DFT results

| Compound | Symmetry | Method | Remark | Formation energy referenced to the R3m phases of Sn4S6SeTe and Ge4S6SeTe [meV per atom] |
|---|---|---|---|---|
| SnGe3S6SeTe | R3m | DFT (r2SCAN) | - | 3.107 |
| Sn2Ge2S6SeTe | No. 8 | DFT-LDA | doubtful: it includes the strain energy of another functional's geometry | 10.55 |